Computed values

- SiPd2 (I4/mmm), +3.38% shear strain between [100] and [001]: WC (remark: doubtful) mean Fermi speed 7.936 10⁵ m/s
- RuMoNb2 (P4/mmm, No. 123): r2SCAN (remark: doubtful) mean Fermi speed 4.163 10⁵ m/s
- AuAg (Pm-3m): LDA (VWN) (remark: doubtful) mean Fermi speed 11.20 10⁵ m/s
- NiMgN (P4/mmm, No. 123): LDA mean Fermi speed 3.374 10⁵ m/s
- Bi2In (P6/mmm, No. 191): r2SCAN+D3(BJ) (remark: doubtful) mean Fermi speed 10.87 10⁵ m/s
- AlNi3 (Cmmm, No. 65): HSE03 (remark: doubtful) mean Fermi speed 3.609 10⁵ m/s
- TlSb2 (P6/mmm, No. 191), same cell size and shape as TlBi2: LDA (remark: doubtful) mean Fermi speed 9.687 10⁵ m/s
- In2Se (P-3m1, No. 164): LDA (remark: doubtful) mean Fermi speed 7.509 10⁵ m/s
- Ba2ZnGa (Imm2): r2SCAN mean Fermi speed 3.819 10⁵ m/s
- HfNbRuNi (P4mm): r2SCAN mean Fermi speed 3.198 10⁵ m/s
- NiTa (Pm-3m, No. 221), same cell size and shape as TaCu: LDA (remark: doubtful) mean Fermi speed 3.464 10⁵ m/s
- L10 AuFe: rSCAN (remark: doubtful) mean Fermi speed 5.136 10⁵ m/s
- GaHf2C (R3m, No. 160), at 4 GPa: HSE06 mean Fermi speed 7.580 10⁵ m/s
- Zn2Au (Immm, No. 71), same cell size and shape as AuAg2: r2SCAN (remark: doubtful) mean Fermi speed 12.37 10⁵ m/s
- moncheite (PtTe2), (0001) in-plane biaxial strain of +1%: LDA (remark: doubtful) mean Fermi speed 5.401 10⁵ m/s
- RhTa (P4/nmm, No. 129): r2SCAN+rVV10 (remark: doubtful) mean Fermi speed 3.922 10⁵ m/s
- NiAs-type ZrTe (P63/mmc): PBEsol (remark: doubtful) mean Fermi speed 3.289 10⁵ m/s
- Bi2SnGa (Fm-3m, No. 225): rMS-RPBEl (remark: doubtful) mean Fermi speed 10.08 10⁵ m/s
- SnTi3 (Pm-3m, No. 221), (001) in-plane biaxial strain of +1.6%: WC mean Fermi speed 1.798 10⁵ m/s
- CuCoNiW (F-43m, No. 216): WC mean Fermi speed 2.177 10⁵ m/s, spin polarization near the Fermi level -12.82 %
- CuW2Ta (Fm-3m, No. 225): r2SCAN mean Fermi speed 2.461 10⁵ m/s
- α-Ta2C (P-3m1, No. 164): r2SCAN (remark: doubtful) mean Fermi speed 4.567 10⁵ m/s
- CuTa (Pm-3m, No. 221): optB88-vdW (remark: doubtful) mean Fermi speed 3.608 10⁵ m/s
- VPd3 (Pm-3m), -1% biaxial strain in the (001) plane: WC (remark: doubtful) mean Fermi speed 2.102 10⁵ m/s